Simulation summary

We ran r2SCAN+rVV10 on the band of the antisymmetric deformation of CH3 bonded to N (4 modes per cell) at the reacting site before the step O-H* + O-SiMe2(NMe2)* → (O)2SiMe2* + HNMe2 (earlier: SiMe2(NMe2)2 binds at O-H and loses NMe2 as HNMe2) on amorphous SiO2 with 4.1 OH per nm² (1.5 nm² cell) (remark: such values missed their lab check in r2SCAN+rVV10; one small patch, and a learned potential made the glass) and found that its ω_harm (intensity-weighted mean) is 1494 1/cm and its harmonic wavenumber after deuteration (H → D) is 1072 1/cm.
When a loss peak (mostly the Si-H stretch of SiH bonded to three Si) in the infrared difference spectrum (after less before, reacting groups only, field normal to the surface, 20 cm-1 line width) of the step Si-H* + HfCl4 → Si-HfCl3* + HCl on Si(100)-(2×1), with one H on each dimer atom (1.2 nm² cell) is calculated with r2SCAN+rVV10 (remark: the product may have lower forms), the harmonic wavenumber is 2156 1/cm.